Simulation summary

compound, symmetry, system, theory, result
ZrCoBi, F-43m, -1% uniaxial strain along [110], PBEsol, strain energy 0.992 meV per atom; axial stress under uniaxial loading (tensile positive) -1.649 GPa
Mg2PN3, Cmc21, -1% uniaxial strain along [001], r2SCAN+D3(BJ), strain energy 0.531 meV per atom; axial stress under uniaxial loading (tensile positive) -1.613 GPa
HfSSe, "P3m1, no. 156", -3% biaxial strain in the (0001) plane, PET-MAD-S 1.6+D3(BJ) (machine-learned potential), strain energy 20.38 meV per atom; mean in-plane stress σ∥ (positive = tensile) -4.762 GPa
Cu2HgSiSeTe3, Cm, "-3.6% uniaxial strain along [100], other dimensions held", r2SCAN, strain energy 10.23 meV per atom; axial stress under uniaxial loading (tensile positive) -3.523 GPa
orthorhombic lanthanum indate, "Pnma, no. 62", -2.25% uniaxial strain along [100], r2SCAN, strain energy 3.546 meV per atom; axial stress under uniaxial loading (tensile positive) -3.546 GPa
Hg₂S₃Se₃Zn₄, "P3m1, no. 156", -2% uniaxial strain along [0001], r2SCAN, strain energy 2.734 meV per atom; axial stress under uniaxial loading (tensile positive) -1.864 GPa
Cu₂NiSc₃, "Cmmm, no. 65", -3% biaxial strain in the (001) plane, PET-OMat-S (machine-learned potential), strain energy 9.991 meV per atom; mean in-plane stress σ∥ (positive = tensile) -3.199 GPa
SrO2, Cmcm, +1% biaxial strain in the (001) plane, OFR2, strain energy 1.226 meV per atom; mean in-plane stress σ∥ (positive = tensile) 1.300 GPa
As₃Ga₂In₂Sb, "P3m1, no. 156", "+1.6% uniaxial strain along [1-100], other dimensions held", PBEsol, strain energy 1.937 meV per atom; axial stress under uniaxial loading (tensile positive) 1.411 GPa
argutite (germanium dioxide), -, +1.5% shear strain between [001] and [110], r2SCAN, strain energy 1.035 meV per atom; σ_shear 2.375 GPa
Al₂InP₃, "P3m1, no. 156", "+1% biaxial strain in the (0001) plane, other dimensions held", r2SCAN, strain energy 2.709 meV per atom; mean in-plane stress σ∥ (positive = tensile) 1.942 GPa
SSeSr₂, "P4/mmm, no. 123", -2.25% biaxial strain in the (110) plane, r2SCAN, strain energy 12.89 meV per atom; mean in-plane stress σ∥ (positive = tensile) -3.218 GPa
lonsdaleite germanium, -, "+2.4% biaxial strain in the (0001) plane, other dimensions held", GFN1-xTB (tight binding), strain energy 13.55 meV per atom; mean in-plane stress σ∥ (positive = tensile) 3.494 GPa
MgMoN2, P63/mmc, +1.6% biaxial strain in the (11-20) plane, PET-OMat-S (machine-learned potential), strain energy 7.704 meV per atom; mean in-plane stress σ∥ (positive = tensile) 7.772 GPa
GaAlAsSb, P3m1, "-3.6% biaxial strain in the (0001) plane, other dimensions held", r2SCAN+D4, strain energy 37.18 meV per atom; mean in-plane stress σ∥ (positive = tensile) -7.024 GPa
wurtzite zinc telluride, -, +3.6% shear strain between [1-100] and [11-20], Stillinger-Weber (force field), strain energy 2.362 meV per atom; σ_shear 0.764 GPa